Formula, Symmetry, System, Method, Remark, Result
amorphous In-Ga-Zn oxide (In:Ga:Zn = 1:2:1), -, "O atom (bonded to 1 In, 1 Ga and 1 Zn; 2.05 Å from the defect) at interstitial H (charge +1; as a hydroxyl; nearest metals Ga at 2.5 Å, Zn at 2.5 Å, Zn at 2.6 Å, In at 2.8 Å and Ga at 3.0 Å)", r2SCAN, "not checked against measurements; a learned potential made the glass; without the cell's charged background, about 0.2 eV higher per unit of positive charge; with the core hole its sign may differ", initial-state O 1s core-level binding energy shift relative to the O average in the defect-free film 0.32 eV; defect-induced initial-state shift in the O 1s binding energy of the same atom 0.20 eV
BN, F-43m, "Cr on B's site, charge -2, spin 5/2, about Td symmetry, nucleus: B with 4 N at 1.55 to 1.57 Å, 4.41 Å from the atom with the most spin, mean of 12 alike", r2SCAN on HSE06 geometries, -, ¹¹B quadrupolar coupling constant C_Q -0.23 MHz; N↑ − N↓ in the atom's Voronoi cell 0.007 electrons
clean monoclinic ZrO2(-111) slab, -, "intact adsorbed SiH(NMe2)3, 0.75 nm⁻² coverage", r2SCAN on r2SCAN+rVV10 geometries, -, vacuum level with the adsorbate relative to that of the adsorbate-free surface -0.42 eV
HfO2, Pca21, "Mg on Hf's site, charge -1, spin 1/2, about C1 symmetry, nucleus: O with 3 Hf at 2.05 to 2.14 Å, 2.83 Å from the atom with the most spin", HSE06, this charge is never the stable one; the electron may be partly the host's own, isotropic hyperfine interaction with the oxygen-17 nucleus -3.46 MHz; anisotropic part b of the ¹⁷O hyperfine interaction (A∥ = a_iso + 2b) -3.14 MHz; oxygen-17 quadrupole coupling constant (QCC) -1.08 MHz; asymmetry of the EFG tensor 0.76; N↑ − N↓ in the atom's Voronoi cell 0.015 electrons; local s-channel spin population (PAW-sphere projection) 0.001 electrons
polar Pca2₁ phase of Hf0.5Zr0.5O2 with 3.12 cat.% Ba and compensating vacancies on 1.56% of O sites, -, "biaxially strained (+2%) (111) film, single Zr16Hf15BaO63 SQS, coherent polarization reversal, O-crossing path through Pbcm (cation planes traversed)", LDA, the same calculation in r2SCAN+rVV10 missed its lab check; real films switch at far lower fields, "intrinsic switching field from the maximum slope of the energy path, forward 17.6 MV/cm; E_c,int from the path's maximum slope, backward direction 16.5 MV/cm"
clean Ir(111) surface after uptake of 5.2 O atoms/nm², -, "removal of one surface atom as IrO3(g), 0.76 nm² surface cell", r2SCAN+rVV10, not checked against measurements; an upper bound, "removal energy of the most easily removed site found, with surface species providing any ligands 7.19 eV"
As-for-Si substitution near the Si4O5N2/Si(001) interface, -, "1.6 Å into the amorphous Si4O5N2 from interface 2, at a site bonded to 1 N + 3 O, Fermi level at the VBM of Si, against grey As and Si", HISS, one site in one model; includes a wider rearrangement of the stack; not converged with the cell's size; not checked against measurements, defect formation energy E_f for q = +1 4.17 eV
NiSi, Pnma, "C-N pair (both atoms off-center substitutionals on Ni sites), MnP-type lattice, 96-site simulation cell, r(C–N) = 5.17 Å, nominal site separation 4.08 Å, coordination shells share no host atoms, 4 Si + 1 Ni around C, 3 Si + 1 Ni around N", r2SCAN, "not checked against measurements; may include binding to the vacancies beside the guests; the interaction reaches far, so further shells and periodic images may matter", E_b (positive if bound) 0.159 eV
α-cristobalite SiO2(101) surface with 4.9 Si-CH3 groups per nm², -, "etch step (*O)3Si(CH3) + HCl(g) → (*O)2SiCl(CH3) + *OH (HCl breaking the Si-O back bond), 1.63 nm² surface cell", HSE06-D3(BJ)//r2SCAN+rVV10 with a ωB97M-V cluster correction, not checked against measurements, adsorption energy E_ads before reaction (negative = exothermic) -0.33 eV; ΔE (separated reactants → product) 0.69 eV
zinc-blende SiGe, F-43m, "H_{i}-C_{Si}, an ordered alloy, charge 0, C3v symmetry, local vibrational mode: the 3rd highest of 4, 2-fold degenerate", r2SCAN, -, Δω_harm (H→D at the defect) -26.3 cm-1; harmonic H/D frequency ratio with the defect's H replaced by D 1.050; harmonic isotope shift ν(¹³C) − ν(¹²C) for substitution of the defect C atom -18.5 cm-1
gas-phase dissociative ionization e⁻ + AlMe(NMe2) → AlMe + NMe2⁺ (rearranged) + 2 e⁻, -, -, B2GP-PLYP-D3(BJ)//ωB97X-D3(BJ), not checked against measurements, 0 K thermochemical threshold energy 8.17 eV
AlSb, F-43m, "antimony recoil atom, individual trajectory, 144-atom cell, T = 0 K, struck atom bound to 4 Al atoms and given 13.1 eV of kinetic energy, directed about 3° from [111] and 68° from the direction of a bonding partner, Al atom 4.6 Å forward along the recoil axis at a lateral offset of 2.3 Å", r2SCAN molecular dynamics, -, kinetic energy of the primary knock-on atom at 79.61 fs 3.08 eV; kinetic energy of the primary knock-on atom at 113.7 fs 1.32 eV; kinetic energy of the primary knock-on atom at 172.14 fs 0.36 eV; kinetic energy of the primary knock-on atom at 254.92 fs 0.22 eV; kinetic energy of the primary knock-on atom at 386.4 fs 0.31 eV; kinetic energy of the primary knock-on atom at 576.32 fs 0.21 eV
gaseous ReMe, -, name: methylrhenium, binary-encounter-Bethe (BEB) theory on G0W0 levels//ωB97X-D3(BJ), not checked against measurements, electron-impact ionisation rate coefficient for Maxwellian electrons at kT = 2 eV 1.3e-15 m³/s; electron-impact ionisation rate coefficient for Maxwellian electrons at kT = 3 eV 6.6e-15 m³/s; electron-impact ionisation rate coefficient for Maxwellian electrons at kT = 5 eV 2.8e-14 m³/s; electron-impact ionisation rate coefficient for Maxwellian electrons at kT = 10 eV 1.1e-13 m³/s
zinc-blende GaAs, F-43m, "C on As's site next to S on As's site, charge 0", r2SCAN, such values missed their lab check; one k-point can split like atoms by about 0.3 eV, "initial-state As 3d core-level binding-energy shift relative to the perfect crystal, averaged over 2 atoms 3.4 Å from the defect center 0.00 eV; initial-state As 3d core-level binding-energy shift relative to the perfect crystal, averaged over 2 atoms 4.4 Å from the defect center -0.09 eV; initial-state As 3d core-level binding-energy shift relative to the perfect crystal, averaged over 2 atoms 5.2 Å from the defect center -0.11 eV; As 3d XPS binding energy shift from the pristine host (initial-state approximation, one atom 5.9 Å away from the defect center) -0.11 eV"
2H-AlN, -, "V_{N}-Sc_{Al}, defect charge -2, electron spin 1/2, point symmetry ~C1", DD-PBE0 on HSE06 geometries, -, integrated spin density summed over all Al sites 0.44 electrons; integrated spin density summed over all N sites 0.20 electrons; integrated spin density summed over all Sc sites 0.36 electrons
dissociation of adsorbed HCOOH to adsorbed COOH and H on Mo(110) with 2.3 preadsorbed acetylacetonate ligands per nm², -, "1.75 nm² cell, acac: acetylacetonate", harmonic transition-state theory on RPBE//rev-vdW-DF2, the layer has a lower arrangement that the search missed; the saddle is mainly another motion than the bond's breaking, "log10(k_rev/s⁻¹) at 300 °C, per site at unit coverages 6.8"
gas-phase dissociation CoEt(CO)4 → Co(CO)4 + C2H5, -, -, PBE0-D3(BJ)//ωB97X-D3(BJ), not checked against measurements; the double hybrid and the other functionals disagree, bond dissociation energy at 0 K 1.41 eV
"Mg and Si co-doped wurtzite Al0.67Sc0.33N (2.08% and 2.08% of cation sites, respectively)", -, "stress-free, Al30Sc16SiMgN48 SQS supercell, one configuration", r2SCAN+rVV10, -, effective coordination number around Al 4.0; mean bond length around Al 1.906 Å; effective coordination number around Sc 4.0; mean bond length around Sc 2.072 Å; effective coordination number around Mg 4.0; mean bond length around Mg 2.058 Å
a-InZnO (In:Zn = 5:1), -, "In atom (with a share of the trapped electrons; neighbours O at 2.06, 2.08, 2.19 and 2.52 Å; nearest metal In at 2.77 Å; 2.0 Å from the defect) at an O vacancy holding one H (charge -1; as H on metal; the missing O was bonded to 4 In; nearest metals In at 1.9 Å, In at 2.0 Å, In at 2.3 Å, In at 2.9 Å and Zn at 3.7 Å)", r2SCAN, "a learned potential made the glass; it may ionize in a larger cell; metals trap two of the electrons, and in HSE06 such forms are almost never as stable as charge +1", sphere-projected s population difference for the same atom (defective minus defect-free) 0.10
amorphous Ga2O3, -, "one Ar atom, at one cell's bottleneck, centred 2.05 Å from the nearest atom of the undisturbed glass, closest contact Ar to Ga 2.48 Å, at the transition state", r2SCAN+rVV10, "a learned potential made the glass; bonds of the glass change; one of the path's saddles is unconfirmed, so the barrier may be too low; a lower path may be missing", Bader topological charge of Ar -0.04 e; maximum displacement d_max of any glass atom 1.09 Å; strain energy of the glass network 1.93 eV; strain energy not recovered on removing the gas 0.04 eV
layered hexagonal (held flat) Al0.75Sc0.25N with Hf on 6.25% of the cation sites and compensating vacancies on 2.08% of the cation sites, -, "clamped to the wurtzite phase's (0001) plane at 0% biaxial strain, one quasi-random Al32Sc12Hf3N48 cell", r2SCAN+rVV10, -, cell volume divided by the number of cation sites 20.86 Å^3; axial ratio 1.373; mean in-plane stress (tensile positive) -21.0 GPa
bare Ge(100) p(2×2) surface with tilted dimers, -, "C atom (in CH3O; bonded to 3 H and O) of the adsorbed product of the step MeOH → OMe* + H* (MeOH dissociates at a bond to H), 0.78 nm⁻² coverage", HSE06 ΔSCF on r2SCAN+rVV10 geometries, the product may have lower forms, "C 1s binding energy (referenced to the vacuum level of the adsorbate-free surface, calibrated to one measured line) 290.60 eV"
amorphous SiOₓ with x = 1.75 (modelled as Si40O70), -, "reaction Si-Si + NH3 → Si-NH2 + H-Si of one molecule with one Si-Si bond, at one 2.37 Å bond picked for a low transition state, with the attacked Si bonded to 3 O and 1 Si, and the leaving Si to 3 O and 1 Si at angles of 107°, 110° and 112° to the bond", transition-state theory on r2SCAN+rVV10, not checked against measurements; the glass is a bond-switching model; no tunnelling or back reaction, "log₁₀(k_0/s⁻¹) at 25 °C, with the zero-point term absorbed into the prefactor k_0 13.8; log10 of the rate constant in s⁻¹ from the pre-reaction complex at 400 °C -2.0; log₁₀ of the pseudo-first-order rate constant per bond in s⁻¹, in equilibrium with gas at 1 bar and 400 °C -5.1; log₁₀(k_0/s⁻¹) at 400 °C, with the zero-point term absorbed into the prefactor k_0 13.0; log10 of the rate constant in s⁻¹ from the pre-reaction complex at 900 °C 4.1; log₁₀ of the pseudo-first-order rate constant per bond in s⁻¹, in equilibrium with gas at 1 bar and 900 °C -0.6"
an O vacancy in a stack of amorphous SiO2 between TaN(001) electrodes with 4.0 more O per nm², -, "5.8 Å from the electrode's outer plane at interface 2, in the amorphous SiO2, at a site bonded to 2 Si, 8.0×10¹³ per cm²", r2SCAN, one site in one model, defect charge state q at the Fermi level of the electrode 0.00 e; minimum Si–Si separation across the vacancy 2.34 Å